| Crystal | Symmetry | Case | Functional | Remark | Result |
|---|---|---|---|---|---|
| the aqueous oxidation of the Si-Si bond of SiH2(SiH3)-SiH3 (a cluster model of silicon) by H2O2 with HCl | - | 3 further explicit waters, etchant at 1 mol/L, its parts already together, one-step oxidation | ωB97M-V/C-PCM//B3LYP-D4 | this method missed its lab check | Gibbs energy of the reactant complex relative to the separated reactants (25 °C) 33.0 kJ/mol; Gibbs energy of the transition state relative to the separated reactants (2 Si-O bonds form, Si-Si breaks, O-O breaks and H transfer, 25 °C) 142.6 kJ/mol; Gibbs energy of the product complex relative to the separated reactants (25 °C) -474.3 kJ/mol |
| the second transition state in the aqueous cleavage of the Si-O bond of Si(OH)2F-OSiH3 (a cluster model of SiO2) by water (helped by NH3) | - | 3 further explicit waters, etchant at 1 mol/L, associative path; at this point: Si-O breaks | ωB97M-V/SMD//B3LYP-D4 | - | Si-O Wiberg bond order (bond to the leaving group) 0.21; intrinsic atomic orbital charge on the central Si 1.94 e; intrinsic atomic orbital charge on the leaving O -1.04 e |
| gas-phase reaction P(iPr)3 → PH(iPr)2 + propene | - | - | CCSD(T)//PBE0-D3(BJ) | not checked against measurements | activation enthalpy at 298 K (one step) 297.3 kJ/mol |
| m-HfO$_2$ | - | Mo$_\text{Hf}$, charge -1, spin 3/2, about C1 symmetry, nucleus: Mo with 6 O at 2.02 to 2.24 Å, part of the defect and with the most spin | DFT-HSE06 | - | net spin on the atom (in its Voronoi cell) 2.445 electrons; net s spin on the atom (in its PAW sphere) 0.009 electrons; net p spin on the atom (in its PAW sphere) -0.003 electrons; net d spin on the atom (in its PAW sphere) 2.174 electrons; net f spin on the atom (in its PAW sphere) 0.002 electrons |
| adsorbed CH$_3$CH$_2$CH$_3$ on Ru(10-11) | - | - | rev-vdW-DF2 | this method missed its lab check | adsorption energy (negative if bound) -0.47 eV; formation energy (against CH4(g) and H2(g)) 0.86 eV |
| densified non-crystalline SiO$_2$ | - | one NH3 molecule, in the ring of 8 Si and 8 O forming one cell's limiting constriction, whose centre lies 1.74 Å from the nearest atom of the undistorted network, shortest contact 1.82 Å for H···O | PBE0-D3(BJ) on r²SCAN+rVV10 geometries | not checked against measurements; the glass is a bond-switching model; one of the path's saddles is unconfirmed, so the barrier may be too low; a lower path may be missing | barrier to permeation (highest point of the easiest path through the glass, relative to the free gas) 0.95 eV; barrier to diffusion (highest point of the easiest path through the glass, relative to the lowest site) 1.55 eV |
| aqueous [Ni(NO3)3(H2O)3]⁻ | - | octahedral, triplet, ligand bound by 3 O; ligand, in any protonation state: nitrate | ωB97M-V/SMD//B3LYP-D4 with no outer waters | - | lowest Wiberg bond order from Ni to the ligand's O 0.16; highest Wiberg bond order from Ni to the ligand's O 0.17; Wiberg bond order from Ni to water 0.17 |
| NbAl3 | I4/mmm | cleavage on the (100) plane, D022 structure | DFT-r2SCAN | this method missed its lab check; leaves out plastic flow and lattice trapping | Griffith mode-I fracture toughness (lowest over the crack front's directions) 1.07 MPa m^0.5; Griffith mode-I fracture toughness (highest over the crack front's directions) 1.09 MPa m^0.5 |
| SiH3 adsorbed on bare Rh(111) | - | coverage 1.01 per nm², reacted: split into SiH (on Rh) and 2 × H (on Rh), 2 Si-H bonds opened | r²SCAN+rVV10 | - | nonlocal dispersion term of the adsorption energy -0.30 eV |
| Hf(NEt2)4 adsorbed on Si(100)-(2×1), with one OH and one H on each dimer, and every OH on the same side of the row | - | coverage 0.42 per nm², reacted: HfC16H41N4 (with H from the surface, on O) | r²SCAN+rVV10 | not checked against measurements; other products may be lower | reactive adsorption energy from the gas (negative if exothermic) -2.05 eV |
| ZrO$_2$ in space group Pca2₁ (No. 29) | - | (001) thin film, -2% biaxial misfit strain, collective polarization reversal with O²⁻ moving across the cation layers, via space group Pbcm | r²SCAN+rVV10 | - | volume per cation site (at the transition state) 32.55 Å³; calculated band gap (at the transition state) 4.37 eV |
| sphalerite-structure GaN:(Ca,Ta) with 16.7 at.% Ca and 8.33 at.% Ta relative to all cations | - | zero stress, one Ga$_{36}$Ca$_8$Ta$_4$N$_{48}$ special quasirandom structure (SQS) | DFT-r2SCAN | not checked against measurements | energy relative to the wurtzite phase 89.4 meV per formula unit |
| short-circuited Re(0001)/ZrO$_2$(001)/Re(0001) capacitor with a polar Pca2_1 film | - | 8 cation planes thick, hcp Re strained to fit the film, abrupt single-domain model, polarization counted from cubic fluorite, planes counted from the interface that the polarization points away from | r²SCAN+rVV10 | not checked against measurements; the electrode is strained by up to 6.0% | density of states at the Fermi level in cation plane 1 0.14 per eV per cation; density of states at the Fermi level in cation plane 2 0.0079 per eV per cation; density of states at the Fermi level in cation plane 3 0.00042 per eV per cation; density of states at the Fermi level in cation plane 4 3.9e-05 per eV per cation; density of states at the Fermi level in cation plane 5 3.9e-05 per eV per cation; density of states at the Fermi level in cation plane 6 0.00044 per eV per cation |
| Ca-Si co-doped wurtzite GaN with 25% Ca and 25% Si on the cation sites | - | zero stress, one Ga$_{24}$Ca$_{12}$Si$_{12}$N$_{48}$ special quasirandom structure (SQS) | r²SCAN+rVV10 | - | effective coordination number of Ga 3.8; mean bond length of Ga 1.952 Å; effective coordination number of Ca 4.1; mean bond length of Ca 2.283 Å; effective coordination number of Si 3.7; mean bond length of Si 1.760 Å |
| formation of the HCO⁺/O⁻ ion pair in electron collisions with free O$_2$CH molecules | - | parent molecule: the neutral radical of the formato ligand | B2GP-PLYP-D3(BJ)//ωB97X-D3(BJ) | not checked against measurements | thermochemical threshold energy at 0 K 10.85 eV |
| uncovered (111) face of iridium | - | I atom (in HfI3; bonded to Hf, and to Ir of the surface; one of 3 alike) of reacted HfI4 (split into HfI3 (on Ir) and I (on Ir)), surface coverage 0.98 nm⁻² | r²SCAN ΔSCF on r²SCAN+rVV10 geometries | not checked against measurements; other products may be lower | core-level I 3d5/2 binding-energy shift (relative to I bonded to Hf in gaseous HfI4, after adding the adsorbate-free surface's work function) -1.34 eV; initial-state part of the I 3d5/2 shift (relative to I bonded to Hf in gaseous HfI4, after adding the adsorbate-free surface's work function) 1.06 eV; final-state (screening) part of the I 3d5/2 shift (relative to I bonded to Hf in gaseous HfI4, after adding the adsorbate-free surface's work function) -2.40 eV |